Calculations on the reaction [C2H3O2]* + Ru(dmpd)2 → dmpd* + [C2H3O2]Ru(dmpd) (Ru(dmpd)2 = bis(2,4-dimethylpentadienyl)ruthenium) at a full inhibitor layer of acetic acid (bound by AcOH + OH* → C2H3O2* + H2O; 3.4 per nm²) on amorphous SiO2 with 4.1 OH per nm² (1.45 nm² cell, gas at 10 Pa) with transition-state theory on ωB97M-V//r2SCAN+rVV10 (remark: not checked against measurements; a higher saddle may lie on the way; from a constrained structure, not a true saddle; one patch of a glass that a learned potential made; the by-product is still bonded; the slab has a lower form; with estimated vibrations) yield a log10(net TOF / s⁻¹) at 150 °C, without competing reactions of -34.3, a log10(net TOF / s⁻¹) at 250 °C, without competing reactions of -28.0 and a log10(net TOF / s⁻¹) at 350 °C, without competing reactions of -23.8.
Calculations on the reaction O-H* + Hf(NMe2)4 → O-Hf(NMe2)3* + HNMe2 (Hf(NMe2)4 = tetrakis(dimethylamido)hafnium) on OH-terminated amorphous Ta2O5 (4.7 OH nm⁻²) (cell footprint 1.27 nm², gas pressure set to 10 Pa) with transition-state theory on optB88-vdW//r2SCAN+rVV10 (remark: r2SCAN+rVV10 missed its lab check on sticking probabilities; an upper limit; no saddle was found; one patch of a glass that a learned potential made; the slab has a lower form; with estimated vibrations) yield a log10(net TOF / s⁻¹) at 150 °C, without competing reactions of 4.1, a log10(net TOF / s⁻¹) at 250 °C, without competing reactions of 4.1, a log10(net TOF / s⁻¹) at 350 °C, without competing reactions of 4.0 and a log10(net TOF / s⁻¹) at 450 °C, without competing reactions of 4.0.
With transition-state theory on r2SCAN+rVV10, we obtain for the reaction O-H* + Hf(NEtMe)4 → O-Hf(NEtMe)3* + HNEtMe (Hf(NEtMe)4 = tetrakis(ethylmethylamido)hafnium) at a full inhibitor layer of butanethiol (bound by BuSH + OH* → C4H9S* + H2O; 3.3 per nm²) on OH-terminated amorphous HfO2 (6.7 OH nm⁻²) (cell footprint 1.19 nm², gas pressure set to 10 Pa) (remark: not checked against measurements; a surface atom is drawn up, over an unknown barrier; from a constrained structure, not a true saddle; one patch of a glass that a learned potential made; the separated products may be too high; with estimated vibrations) a log10(net TOF / s⁻¹) at 150 °C, without competing reactions of -14.8, a log10(net TOF / s⁻¹) at 250 °C, without competing reactions of -13.4 and a log10(net TOF / s⁻¹) at 350 °C, without competing reactions of -12.4.
Calculations on the reaction O-H* + MoO2Cl2 → O-MoO2Cl* + HCl at a full inhibitor layer of ethanethiol (bound by EtSH + OH* → C2H5S* + H2O; 4.5 per nm²) on OH-terminated amorphous Al2O3 (7.2 OH nm⁻²) (cell footprint 1.11 nm², gas pressure set to 10 Pa) with transition-state theory on optB88-vdW//r2SCAN+rVV10 (remark: not checked against measurements; an unconfirmed saddle; one patch of a glass that a learned potential made; the separated products may be too high; the slab has a lower form; with estimated vibrations) yield a log10(net TOF / s⁻¹) at 250 °C, without competing reactions of -6.7, a log10(net TOF / s⁻¹) at 400 °C, without competing reactions of -5.6 and a log10(net TOF / s⁻¹) at 550 °C, without competing reactions of -4.9.
With transition-state theory on optB88-vdW//r2SCAN+rVV10, we obtain for the reaction [CH3S]* + Hf(NMe2)4 → NMe2* + [CH3S]Hf(NMe2)3 (Hf(NMe2)4 = tetrakis(dimethylamido)hafnium) at a full inhibitor layer of methanethiol (bound by MeSH → CH3S* + ½ H2; 6.1 per nm²), less one molecule per cell, on bare Cu(111) surface (cell footprint 1.48 nm², gas pressure set to 10 Pa) (remark: not checked against measurements; with estimated vibrations) a log10(net TOF / s⁻¹) at 150 °C, without competing reactions of -9.1, a log10(net TOF / s⁻¹) at 250 °C, without competing reactions of -7.0 and a log10(net TOF / s⁻¹) at 350 °C, without competing reactions of -6.3.
Calculations on the reaction Si2Cl6 → Si2Cl5* + Cl* at a full inhibitor layer of butanethiol (bound by BuSH → C4H9* + S* + ½ H2; 2.7 per nm²) on bare W(110) (1.48 nm² cell, gas at 10 Pa) with transition-state theory on optB88-vdW//r2SCAN+rVV10 (remark: not checked against measurements; an unconfirmed saddle; the product can fall back, so it assumes a further step that takes 1 s; with estimated vibrations) yield a log10(net TOF / s⁻¹) at 250 °C, without competing reactions of -9.1, a log10(net TOF / s⁻¹) at 400 °C, without competing reactions of -10.1 and a log10(net TOF / s⁻¹) at 550 °C, without competing reactions of -10.8.
With transition-state theory on optB88-vdW//r2SCAN+rVV10, we obtain for the reaction ethanedithiol → C2H5S2* + H* (by S-H scission, on the surface's metal atoms; ethanedithiol = 1,2-ethanedithiol) on bare TiN(100) (1.16 nm² cell, gas at 10 Pa) (remark: r2SCAN+rVV10 missed its lab check on sticking probabilities; a structure isn't fully relaxed; assumes that the H is carried off; its electronic state is in doubt; with estimated vibrations) a log10(net TOF / s⁻¹) at 150 °C, without competing reactions of 4.4, a log10(net TOF / s⁻¹) at 250 °C, without competing reactions of 4.3, a log10(net TOF / s⁻¹) at 350 °C, without competing reactions of 4.0 and a log10(net TOF / s⁻¹) at 450 °C, without competing reactions of 3.5.
Calculations on the reaction [C5H7O2]* + Mo(PhEt)2 → [C5H7O2]Mo(PhEt)* + PhEt (Mo(PhEt)2 = bis(ethylbenzene)molybdenum) at a full inhibitor layer of acetylacetone (enol) (bound by Hacac → C5H7O2* + ½ H2; 3.3 per nm²) on bare Mo(110) surface (cell footprint 1.54 nm², gas pressure set to 10 Pa) with transition-state theory on r2SCAN+rVV10 (remark: not checked against measurements; from a constrained structure, not a true saddle; the true top may be higher; with estimated vibrations) yield a log10(net TOF / s⁻¹) at 150 °C, without competing reactions of -17.7, a log10(net TOF / s⁻¹) at 250 °C, without competing reactions of -14.1 and a log10(net TOF / s⁻¹) at 350 °C, without competing reactions of -11.6.